First-principles data

r2SCAN predicts that GaNi14Rh (Amm2) has a worst-axis ρ0λ of 10.8 ×10⁻¹⁶ Ω m² and a current spin polarisation P of 47 %.
r2SCAN predicts that AuNiPt2 (R-3m) has a worst-axis ρ0λ of 15.4 ×10⁻¹⁶ Ω m² and a current spin polarisation P of 11 %.
r2SCAN predicts that BaCu2Rh (R3m) has a worst-axis ρ0λ of 57.3 ×10⁻¹⁶ Ω m².
r2SCAN predicts that Hf2Mn (Cmcm) has a worst-axis ρ0λ of 26.0 ×10⁻¹⁶ Ω m² and a current spin polarisation P of -13 %.